First-principles data

According to r2SCAN, Sr3LaAl8 (R3m, No. 160) has an rms Fermi velocity of 6.00 10⁵ m/s, an intraband plasma frequency for a-axis polarisation of 4.19 eV, an unscreened plasma frequency along b of 4.19 eV and an ω_p,c of 3.66 eV.